DFT results

compound & space group & system & functional & remark & result \\
\hline
cleavage of the InFBr–F bond in gas-phase InF$_2$Br & - & - & PBE0-D3(BJ)//ωB97X-D3(BJ) & not checked against measurements & bond dissociation energy at 0 K 4.24 eV \\
rock-salt AlN doped with 8.33 at.% Yb (cation basis) & - & stress-free, one quasi-random Al44Yb4N48 cell & DFT-LDA & not checked against measurements & lattice constant a 4.093 Å \\
Rh/Rh via interface, fcc (111) on both sides, with 12.4 Cl atoms/nm² at the interface & - & listed from the bottom up, close-packed rows parallel, the two leads twinned & PBEsol + Landauer transport & the same calculation in r2SCAN missed its lab check on sharp joins of pure metals; an idealized interface & specific resistance 37.3 fΩ m²; mean electron reflection probability 98.8 %; Landauer conductance per area 0.02647 ×10¹⁵ S/m² \\
amorphous Si$_3$N$_4$ with 4.3×10¹⁴ cm⁻² NH$_2$ and 4.3×10¹⁴ cm⁻² NH & - & reaction N-H* + HfI4 → N-HfI3* + HI at a full inhibitor layer of butanal (bound by butanal → C4H8O*; 0.9 per nm²), 1.16 nm² cell, gas at 10 Pa & transition-state theory on rev-vdW-DF2//r2SCAN+rVV10 & not checked against measurements; its edge-sharing tetrahedra may be unusually reactive; one patch of a glass that a learned potential made; the slab has a lower form; with estimated vibrations & Arrhenius activation energy of the reaction from the adsorbed state (250 °C) 0.45 eV; log10 of the rate constant of the reaction from the adsorbed state in s⁻¹ (250 °C) 8.8; log10 of the reaction probability per collision (250 °C) 0.0 \\
tetragonal tungsten disilicide & I4/mmm, no. 139 & Na incorporated on the Si sublattice & r2SCAN meta-GGA & not checked against measurements; may not be converged with the cell's size & solution energy (against bulk Na and bulk Si) 3.31 eV \\
gas-phase reaction Sr(NEt2)2 → SrH(NEt2) + EtN=CHMe & - & - & r2SCAN-D4//PBE0-D3(BJ) & not checked against measurements & reaction enthalpy at 298 K 161.0 kJ/mol \\
amorphous In-Ga mixed oxide with a molar In-to-Ga ratio of 2:1 & - & Ga atom (neighbours O at 1.90, 1.91, 1.97 and 2.02 Å; H at 1.72 Å; nearest metal Ga at 3.11 Å; 1.72 Å from the defect) at an O vacancy holding one H (charge +1; as H on metal; the missing O was bonded to 1 In and 2 Ga; nearest metals Ga at 2.1 Å, Ga at 2.5 Å, In at 3.1 Å, Ga at 3.2 Å and Ga at 3.6 Å) & LAK ΔSCF on r2SCAN geometries & not checked against measurements; a learned potential made the glass; without the cell's charged background, about 0.2 eV higher per unit of positive charge & core-level Ga 2p binding-energy shift (relative to its element's mean in the defect-free film) 0.04 eV \\
otherwise unpassivated Si(001)-(2×1) & - & reaction GaCl2* → GaCl* + Cl* (decomposition of an adsorbed fragment; the group's Cl moves to a surface Si atom that is three or more bonds from its site, and its Ga atom bonds to a surface Si atom that is two bonds from its site) at the two atoms of one dimer (Si-GaCl2 and Si-Cl), 2.36 nm² cell & HSE06-D3(BJ)//r2SCAN+rVV10 & not checked against measurements; a state with two lone dangling bonds may have a lower, spin-polarized form; the reference surface isn't in its lowest form & reaction energy -0.70 eV \\
baddeleyite-type hafnium oxide & - & In incorporated on the Hf sublattice, charge 0, spin 1/2, about C1 symmetry, nucleus: O with 3 Hf at 2.16 to 2.25 Å and 1 In at 2.22 Å, 2.62 Å from the atom with the most spin & HSE06 hybrid DFT & a lower, rearranged state exists & principal ¹⁷O hyperfine value (smallest in size) 2.42 MHz; principal ¹⁷O hyperfine value (middle in size) 2.80 MHz; principal ¹⁷O hyperfine value (largest in size) -8.98 MHz; core-polarization part of the isotropic ¹⁷O hyperfine coupling 3.12 MHz \\
HfF$_4$···SiH$_3$ pre-reaction complex for gas-phase abstraction leading to HfF$_3$ + SiH$_3$F & - & doublet & PBE0-D3(BJ)//ωB97X-D3(BJ) & not checked against measurements; strong spin-orbit coupling is left out & enthalpy at 298 K relative to the separated reactants -17.4 kJ/mol \\
cubic aluminum & Fm$\bar{3}$m, no. 225 & substitutional As & PBEsol + defect scattering theory & - & residual resistivity in the dilute limit 1.77 μΩ cm per at.% \\
amorphous HfN & - & melt-quenched & DFT (PBEsol) & a learned potential made the glass & density of states at the Fermi level 0.31 states/(eV atom); energy above the Fm-3m crystal 0.501 eV/atom \\